DFT results

When a Ga atom (bonded to 4 O; 3.84 Å from the defect) at interstitial H (charge +1; as a hydroxyl; nearest metals Ga at 2.4 Å, Zn at 2.5 Å, In at 2.7 Å, Ga at 2.8 Å and In at 3.1 Å) in amorphous form of InGaZnO4 is calculated with LAK on r2SCAN geometries (remark: such values missed their lab check; a learned potential made the glass), the ⁷¹Ga NMR quadrupolar coupling parameter C_Q is -16.5 MHz.